Simulation summary

Q: What does r²SCAN+rVV10 give for Bi4Se7Si in P-3m1, trigonal (under biaxial strain of -4.5% in the (0001) plane, other dimensions fixed)?
A: The mean distance to the closest neighbouring atom is 2.791 Å, the d_min(Si–first shell) is 2.692 Å and the first-shell Si bond distance (max.) is 2.692 Å.

Task: estimate the DFT-r2SCAN result for Ag8Bi2Sb in C2/m, monoclinic (in the unit cell of Ag8Sn2Sb).
Answer: mean distance to the closest neighbouring atom 2.815 Å and mean distance between the bismuth site and the 8 closest atoms 2.921 Å

Task: estimate the DFT-PBEsol result for Hg6Se5Te in P1, triclinic (in the unit cell of Cd6TeSe5).
Answer: mean distance to the closest neighbouring atom 2.559 Å and mean distance between the mercury site and the 4 closest atoms 2.793 Å

Task: estimate the DFT-r2SCAN result for AlAs2In2P in Pm, monoclinic (in the unit cell of In2GaPAs2).
Answer: mean distance to the closest neighbouring atom 2.504 Å and mean distance between the aluminum site and the 4 closest atoms 2.480 Å

Task: estimate the DFT-HSE06 result for Al6As7B in R3m, rhombohedral (under biaxial strain of +2.25% in the (0001) plane, other dimensions fixed).
Answer: mean distance to the closest neighbouring atom 2.407 Å, d_min(Al–first shell) 2.465 Å and first-shell Al bond distance (max.) 2.481 Å

Q: What does rev-vdW-DF2 give for CrS4Se2V2 in P3m1, trigonal (under biaxial strain of +2.25% in the (0001) plane, other dimensions fixed)?
A: The mean distance to the closest neighbouring atom is 2.394 Å, the d_min(Se–first shell) is 2.434 Å and the first-shell Se bond distance (max.) is 2.436 Å.

Task: estimate the DFT-r2SCAN result for monoclinic BiO3Sr (under biaxial strain of +3% in the (010) plane, other dimensions fixed).
Answer: mean distance to the closest neighbouring atom 2.264 Å, d_min(Bi–first shell) 2.156 Å and first-shell Bi bond distance (max.) 2.401 Å

Q: What does DFT-PBEsol give for CuFeGa2 in P4/mmm, tetragonal (uniaxial strain ∥ [001]: +2.4%, transverse dimensions constant)?
A: The mean distance to the closest neighbouring atom is 2.564 Å, the d_min(Fe–first shell) is 2.564 Å and the first-shell Fe bond distance (max.) is 2.784 Å.

Task: estimate the DFT-PBEsol result for Co2Fe2Mn in Fmm2, orthorhombic (+2.25% shear deformation between [010] and [001]).
Answer: mean distance to the closest neighbouring atom 2.414 Å, d_min(Mn–first shell) 2.416 Å and first-shell Mn bond distance (max.) 2.422 Å

Q: What does DFT-r2SCAN give for SeTe4Zn5 in Cm, monoclinic (uniaxial strain ∥ [001]: +3%, transverse dimensions constant)?
A: The mean distance to the closest neighbouring atom is 2.594 Å, the d_min(Te–first shell) is 2.650 Å and the first-shell Te bond distance (max.) is 2.702 Å.

Task: estimate the DFT-PBEsol result for AuFe2NW in P4/mmm, tetragonal (in the unit cell of CrFe2AuN).
Answer: mean distance to the closest neighbouring atom 2.073 Å and mean distance between the tungsten site and the 2 closest atoms 1.902 Å

Task: estimate the HSE06+D3 result for Sb2Se2Te in R3m, rhombohedral (+2.4% shear deformation between [11-20] and [0001]).
Answer: mean distance to the closest neighbouring atom 2.883 Å, d_min(Sb–first shell) 2.792 Å and first-shell Sb bond distance (max.) 2.998 Å